{"compound": "YInSn", "space_group": "Cmcm", "system": "119Sn Mössbauer spectrum", "method": "r2SCAN", "Sn Mössbauer shift δ (w.r.t. CaSnO₃ or SnO₂) [mm/s]": 2.09, "quadrupolar splitting for Sn [mm/s]": -1.78, "principal EFG component Vzz at the Sn site [×10²¹ V/m²]": 19.4, "ηQ(Sn)": 0.80}